First-principles data

According to PBEsol, a neutral Ni vacancy (next to 4 Cu and 8 Ni) in Ni3Cu4 in I4/mmm (35-atom cell) (remark: doubtful) has a degree of spin polarisation around E_F of -21.66 % and a total spin moment m_s of the cell of 3.602 Bohr magnetons. According to LDA, Sb3Te2(10-11) in R-3m, No. 166 (10.9 Å film) has a DOS within ~0.2 eV of E_F of 0.348 states/eV per atom. According to HLE16, Cs4BeP2 in R-3m has an electron effective mass of 0.45 m0. According to LDA, Mg7PTe8 in Cm, No. 8 (far pair) has a pair interaction energy (negative = attractive) of -0.426 eV. At the LDA level, a 2D slab of Sb2STe2 in Pm, No. 6 (1 layer) shows an electron effective mass of 0.13 m0. According to HSE12, GaMg2(0001) in P63/mmc, No. 194 (7.2 Å film) (remark: doubtful) has a DOS within ~0.2 eV of E_F of 0.414 states/eV per atom. According to HSE06, C at the P position (C_P) in Pd4LaP2 in P42/mnm, No. 136 (1 in 8) has a substitutional energy of 4.2 eV. According to HSE06, the neutral Pd vacancy (V_Pd) in Zn2Pd2SrBa in P-3m1, No. 164 (24-atom cell) has a DOS within ~0.4 eV of E_F of 0.358 states/eV per atom.